Calculations on an isolated Rh⁰–Rh⁰ atom pair (lowest-energy state found, zero impact parameter, as a function of c.m. collision energy) with scalar-relativistic Hartree-Fock (remark: not checked against measurements) yield a r_min at 3000 eV of 0.4948 Å.
Calculations on an isolated system of one neutral sulfur atom and one neutral manganese atom (lowest-energy state found, zero impact parameter, as a function of c.m. collision energy) with scalar-relativistic LDA (remark: not checked against measurements) yield a r_min at 1 eV of 1.508 Å, a r_min at 3 eV of 1.455 Å, a r_min at 10 eV of 1.325 Å, a r_min at 30 eV of 1.134 Å, a r_min at 100 eV of 0.888 Å and a r_min at 300 eV of 0.687 Å.
With scalar-relativistic r2SCAN, we obtain for an isolated system of one neutral scandium atom and one neutral platinum atom (lowest-energy state found, zero impact parameter, as a function of c.m. collision energy) (remark: not checked against measurements; lacks spin-orbit coupling, which matters here) a r_min at 1 eV of 1.624 Å, a r_min at 3 eV of 1.576 Å, a r_min at 10 eV of 1.464 Å, a r_min at 30 eV of 1.298 Å and a r_min at 100 eV of 1.069 Å.
With scalar-relativistic PBE0, we obtain for an isolated system of one neutral magnesium atom and one neutral platinum atom (lowest-energy state found, zero impact parameter, as a function of c.m. collision energy) (remark: not checked against measurements; lacks spin-orbit coupling, which matters here) a r_min at 1 eV of 1.783 Å, a r_min at 3 eV of 1.688 Å, a r_min at 10 eV of 1.506 Å, a r_min at 30 eV of 1.284 Å and a r_min at 100 eV of 1.020 Å.
With scalar-relativistic Hartree-Fock, we obtain for an isolated pair of neutral B and Lu atoms (lowest electronic state found, head-on collision, by centre-of-mass energy) (remark: not checked against measurements) a r_min at 1000 eV of 0.4102 Å and a r_min at 3000 eV of 0.2672 Å.
With scalar-relativistic PBE0, we obtain for an isolated system of one neutral nitrogen atom and one neutral ruthenium atom (lowest-energy state found, zero impact parameter, as a function of c.m. collision energy) (remark: not checked against measurements) a r_min at 1 eV of 1.243 Å, a r_min at 3 eV of 1.206 Å, a r_min at 10 eV of 1.118 Å, a r_min at 30 eV of 0.985 Å, a r_min at 100 eV of 0.803 Å and a r_min at 300 eV of 0.626 Å.
Calculations on an isolated system of one neutral helium atom and one neutral aluminum atom (lowest-energy state found, zero impact parameter, as a function of c.m. collision energy) with scalar-relativistic r2SCAN (remark: not checked against measurements) yield a r_min at 1 eV of 1.693 Å, a r_min at 3 eV of 1.312 Å, a r_min at 10 eV of 1.004 Å, a r_min at 30 eV of 0.764 Å, a r_min at 100 eV of 0.515 Å and a r_min at 300 eV of 0.3009 Å.
Calculations on an isolated system of one neutral indium atom and one neutral osmium atom (lowest-energy state found, zero impact parameter, as a function of c.m. collision energy) with scalar-relativistic PBE0 (remark: not checked against measurements; lacks spin-orbit coupling, which matters here) yield a r_min at 1 eV of 2.040 Å, a r_min at 3 eV of 1.941 Å, a r_min at 10 eV of 1.755 Å, a r_min at 30 eV of 1.522 Å and a r_min at 100 eV of 1.239 Å.